DFT results

Compound & Space group & Method & Orbital contribution μ_L to the moment of the most magnetic atom in r²SCAN [μ_B] \\
\hline
rhombohedral F6MnRe & R-3 & r²SCAN with spin-orbit coupling in second variation & 0.005 \\
Heusler AlIr2Mn & - & r²SCAN with spin-orbit coupling in second variation & 0.051 \\
L12 FePt3 & Pm-3m & r²SCAN with spin-orbit coupling in second variation & 0.039 \\
hexagonal AsCr2RbSe2 & P-6m2 & r²SCAN with spin-orbit coupling in second variation & -0.003 \\
rhombohedral I4MnPb & R-3m & r²SCAN with spin-orbit coupling in second variation & 0.014 \\
tetragonal Cl4CrH2Mo & P4/m & r²SCAN with spin-orbit coupling in second variation & -0.021 \\
rhombohedral Co3NiY2 & R-3m & r²SCAN with spin-orbit coupling in second variation & 0.068 \\